With PBEsol+SOC, we obtain for MgMn2HgTe4 (space group Pm) (remark: not the ground state) a net spin moment of 1.25 Bohr magnetons per atom.
With hybrid DFT (HSE06), we obtain for ZnNiF4 (space group #82) a net spin moment of 0.33 Bohr magnetons per atom.
With B3LYP, we obtain for NiSnO3 (space group R-3) a net spin moment of 0.40 Bohr magnetons per atom.
With DFT (PBEsol), we obtain for Ba2LaRuO6 (space group R-3) (+1% uniaxial strain along [0001]) (remark: not the ground state) a net spin moment of 0.30 Bohr magnetons per atom.
With hybrid DFT (HSE06), we obtain for AgOsO4 (space group #82) a net spin moment of 0.17 Bohr magnetons per atom.
With AM05, we obtain for Sn2Cr (space group #180) (remark: not the ground state) a net spin moment of 1.16 Bohr magnetons per atom.
With r2SCAN+SOC, we obtain for Ba2Fe2OSe2F2 (space group I4/mmm) a net spin moment of 0.89 Bohr magnetons per atom.
Calculations on VWSe2Te2 (space group P3m1) (on the lattice of TaWSe2Te2) with MS-PBEl yield a net spin moment of 0.17 Bohr magnetons per atom.
Calculations on NiCoPd2Ca2P4 (space group #21) with rVV10 yield a net spin moment of 0.10 Bohr magnetons per atom.
With MS-B86bl, we obtain for PtCoRuW (space group #47) a net spin moment of 0.27 Bohr magnetons per atom.
Calculations on Al2GaFe3 (space group #123) (biaxial ε∥ = -3.6%, (001) plane) with PBEsol+SOC yield a net spin moment of 0.35 Bohr magnetons per atom.
Calculations on MoKCs2BrF5 (space group #107) (biaxial ε∥ = +1.5%, (001) plane) with DFT (PBEsol) yield a net spin moment of 0.30 Bohr magnetons per atom.
With r2SCAN+rVV10, we obtain for MnIr2 (space group Cmmm) (+3.6% uniaxial strain along [010]) a net spin moment of 0.93 Bohr magnetons per atom.
Calculations on RuCo2Si2 (space group #139) (under biaxial strain of +2% in the (001) plane, other dimensions fixed) with mBEEF yield a net spin moment of 0.35 Bohr magnetons per atom.
With WC, we obtain for CoNiCu2 (space group I-4m2) a net spin moment of 0.53 Bohr magnetons per atom.
With DFT (PBEsol), we obtain for TaCoNiCu (space group Pmmm) (on the lattice of TaRuNiCu) a net spin moment of 0.00 Bohr magnetons per atom.
With hybrid DFT (HSE06), we obtain for AlNi7 (space group #139) (under biaxial strain of +1.5% in the (100) plane, other dimensions fixed) a net spin moment of 0.63 Bohr magnetons per atom.
With DFT (r2SCAN), we obtain for ReRbCl6 (space group #148) (biaxial ε∥ = +1%, (10-10) plane) a net spin moment of 0.25 Bohr magnetons per atom.
With r2SCAN+SOC, we obtain for MgCuF4 (space group P21/c) a net spin moment of 0.17 Bohr magnetons per atom.
Calculations on NiCdC2O6 (space group #148) (under biaxial strain of +2% in the (0001) plane, other dimensions fixed) with DFT (r2SCAN) yield a net spin moment of 0.20 Bohr magnetons per atom.
Calculations on VSTe (space group #166) with r2SCAN+D3(BJ) (remark: doubtful) yield a net spin moment of 0.47 Bohr magnetons per atom.
Calculations on Sn3FeRe2 (space group #65) (same cell size and shape as Mn2FeSn3) with DFT (PBEsol) yield a net spin moment of 0.36 Bohr magnetons per atom.
Calculations on V3In (space group Pm-3n) with DFT (PBEsol) yield a net spin moment of 0.08 Bohr magnetons per atom.
With SCAN, we obtain for MnCoNiIn (space group F-43m) a net spin moment of 1.33 Bohr magnetons per atom.
Calculations on O (space group P42/mnm) (at 4.5 GPa) with r2SCAN+SOC yield a net spin moment of 1.00 Bohr magnetons per atom.
With HSE12s, we obtain for Ga2FeS4 (space group #111) (same cell size and shape as FeGa2Se4) a net spin moment of 0.57 Bohr magnetons per atom.
Calculations on Rh2MnAl (space group P4/mmm) with optB88-vdW yield a net spin moment of 1.00 Bohr magnetons per atom.
Calculations on CeAu2In (space group Fm-3m) with PBEsol+SOC yield a net spin moment of 0.12 Bohr magnetons per atom.
Calculations on Pt2PdFe (space group #123) (under uniaxial strain of -1.5% in the [110] direction) with DFT (LDA) yield a net spin moment of 1.04 Bohr magnetons per atom.
With DFT (PBEsol), we obtain for Mn3Hg3Se4Te2 (space group #156) (remark: not the ground state) a net spin moment of 1.23 Bohr magnetons per atom.
With DFT (LDA), we obtain for FeF4 (space group #65) (under uniaxial strain of -0.75% in the [100] direction) (remark: not the ground state) a net spin moment of 0.00 Bohr magnetons per atom.
With AM05, we obtain for CrGe4 (space group #229) a net spin moment of 0.31 Bohr magnetons per atom.